According to r²SCAN shifted to the HSE06 gap, MgCuP (P4/nmm) has a calculated absorption onset relative to the band gap of 0.63 eV, a direct optical absorption onset E_onset at 10 μm⁻¹ of 2.07 eV, an α_direct at λ = 589 nm of 13 per μm and an ideal solar conversion efficiency of a 0.5 micron thick PV cell without phonon-assisted absorption of 12.0 %.
According to r²SCAN+rVV10 shifted to the HSE06 gap, Rb3ErSc2Se6 (C2/m) (remark: 4f levels left out) has a calculated absorption onset relative to the band gap of 0.76 eV, a direct optical absorption onset E_onset at 10 μm⁻¹ of 3.29 eV, an α_direct at λ = 589 nm of 0.00 per μm and an ideal solar conversion efficiency of a 0.5 micron thick PV cell without phonon-assisted absorption of 2.2 %.